Ge(100)-(2×1):H with one H per dimer atom, etch step (*Ge)2(*GeH)GeF + HF(g) + NH3(g) → (*Ge)2GeF2 + *GeH2 + NH3(g) (HF breaking the Ge-Ge dimer bond, with NH3 as the proton's relay), cell area 1.28 nm²
functional: r²SCAN+rVV10
remark: its k-points omit Γ, so the gap may be too wide
computed thin-slab energy gap before the reaction step, taking surface states into account: 1.39 eV
computed HOMO–LUMO gap of the thin slab after the step (including surface states, any gaseous product removed): 1.46 eV

Si(100)-(2×1):H with one H per dimer atom, etch step (*Si)2(*SiH)SnH + HCl(g) → (*Si)2SnHCl + *SiH2 (HCl breaking the Sn-Si dimer bond; Sn in place of the reacting Si atom), cell area 1.18 nm²
functional: HSE06-D3(BJ)//r²SCAN+rVV10
remark: its k-points omit Γ, so the gap may be too wide
computed thin-slab energy gap before the reaction step, taking surface states into account: 2.08 eV
E_HOMO (slab, before reaction, vs. vacuum): -5.39 eV
pre-reaction lowest unoccupied energy level of the slab with respect to vacuum: -3.31 eV
computed E_g of the thin slab at the TS, surface states included: 2.08 eV
computed electronic band gap of the product-adsorbed thin slab, with surface states included: 2.12 eV

α-quartz SiO2(0001) surface with 9.7 geminal OH groups per nm², etch step (*O)2SiF2 + H2S(g) → (*O)SiF2(SH) + *OH (H2S breaking the Si-O back bond), cell area 1.44 nm²
functional: r²SCAN+rVV10
computed thin-slab energy gap before the reaction step, taking surface states into account: 6.22 eV
computed E_g of the thin slab at the TS, surface states included: 6.24 eV
computed electronic band gap of the product-adsorbed thin slab, with surface states included: 5.73 eV

4H-SiC(0001), with one H on each top Si atom, etch step (*C)2SiH2 + H(g) → (*C)SiH2• + *CH (H• breaking the Si-C back bond, from the C side; once the site has reacted with 1 H2), 0.98 nm² cell
functional: HSE06-D3(BJ)//r²SCAN+rVV10
remark: on the hexagonally stacked one of this polytype's two terraces
computed thin-slab energy gap before the reaction step, taking surface states into account: 3.40 eV
E_HOMO (slab, before reaction, vs. vacuum): -6.45 eV
pre-reaction lowest unoccupied energy level of the slab with respect to vacuum: -3.05 eV

amorphous Si3N4 slab bearing 4.3 NH2 and 4.3 NH per square nanometer of surface, etch step (*N)3Si(NH2) + HF(g) → (*N)2SiF(NH2) + *NH (HF breaking the Si-N back bond), Si site with initial Si-N bond lengths of 1.72, 1.75, 1.77 and 1.77 Å, cleavage of the 1.77 Å bond, 1.16 nm² surface cell
functional: HSE06-D3(BJ)//r²SCAN+rVV10
remark: its edge-sharing tetrahedra may be unusually reactive; one patch of a glass that a learned potential made; one site of one small amorphous model; the surface is metastable, as it has a lower form
computed electronic band gap of the product-adsorbed thin slab, with surface states included: 4.53 eV

chlorine-passivated Si0.5Ge0.5(100)-2×1 surface with a single Cl bonded to every dimer atom, etch step (*GeCl)(*Si)2SiCl + HCl(g) → (*Si)2SiCl2 + *GeHCl (HCl breaking the Si-Ge dimer bond), Si site, nearest neighbors before the step: Cl 2.05 Å, Si 2.34 Å, Si 2.36 Å, Ge 2.47 Å, bond broken: 2.47 Å, cell area: 1.22 nm²
functional: HSE06-D3(BJ)//r²SCAN+rVV10
remark: its k-points omit Γ, so the gap may be too wide; one random arrangement of the alloy
computed thin-slab energy gap before the reaction step, taking surface states into account: 1.89 eV
E_HOMO (slab, before reaction, vs. vacuum): -6.56 eV
pre-reaction lowest unoccupied energy level of the slab with respect to vacuum: -4.67 eV
computed E_g of the thin slab at the TS, surface states included: 1.80 eV
computed electronic band gap of the product-adsorbed thin slab, with surface states included: 1.94 eV